DFT results

r2SCAN gives Co1 Cu1 In1 Zr1 (F-43m) a bulk elastic modulus of 130 GPa.
r2SCAN+rVV10 predicts that Au1 Ba1 Ca1 Sb1 (F-43m) has a bulk elastic modulus of 42 GPa.
r2SCAN predicts that Ag1 Cu1 F6 Sc1 (C2/c) has a bulk elastic modulus of 43 GPa.
r2SCAN gives SrMg2Pd2 (I4/mmm) a bulk elastic modulus of 60 GPa.
r2SCAN predicts that In3 La12 Zr1 (P4/mmm) has a bulk elastic modulus of 36 GPa.
r2SCAN predicts that SrCaMg2Sn2 (P-3m1) has a bulk elastic modulus of 38 GPa.
r2SCAN+rVV10 gives RbTaSBr4 (C2) a bulk elastic modulus of 15 GPa.
r2SCAN gives Au3 Si1 Sr1 (P4/nmm) a bulk elastic modulus of 88 GPa.
r2SCAN gives ordered Zr0.5Ti0.5Si (P2_1/m) a bulk elastic modulus of 149 GPa.
r2SCAN gives B1 Lu1 Ni4 (P6/mmm) a bulk elastic modulus of 183 GPa.
r2SCAN+U+rVV10 predicts that VMoO5 (vanadyl molybdate) (P4/n) has a bulk elastic modulus of 38 GPa.
r2SCAN gives Cs3 I1 O5 (Cmcm) a bulk elastic modulus of 29 GPa.
r2SCAN+U predicts that Sr4Mn3O8Cl2 (I4/mmm) has a bulk elastic modulus of 75 GPa.
r2SCAN+U predicts that Ni1 O6 W1 Zn2 (P2_1/c) has a bulk elastic modulus of 182 GPa.
r2SCAN gives Hf2 Nb3 Si4 (P2_1/c) a bulk elastic modulus of 184 GPa.
r2SCAN+rVV10 predicts that Bi1 Ge1 La4 Te2 (P2/m) has a bulk elastic modulus of 58 GPa.
r2SCAN gives CuAlGeS4 (I-4) a bulk elastic modulus of 53 GPa.
r2SCAN predicts that B4 Mn1 Y1 (Pbam) has a bulk elastic modulus of 192 GPa.
r2SCAN predicts that Sc4AsTe3 (Cmmm) has a bulk elastic modulus of 71 GPa.
r2SCAN gives V2W3Cr (Cmmm) a bulk elastic modulus of 274 GPa.
r2SCAN gives B2 Co3 Ta1 (Imma) a bulk elastic modulus of 288 GPa.
r2SCAN predicts that ordered Y3In0.75Al0.25 (P4/mmm) has a bulk elastic modulus of 49 GPa.
r2SCAN predicts that Ge5 Sc2 (Pmmn) has a bulk elastic modulus of 86 GPa.
r2SCAN predicts that Fe2 Ge1 Mn1 (P4/mmm) has a bulk elastic modulus of 166 GPa.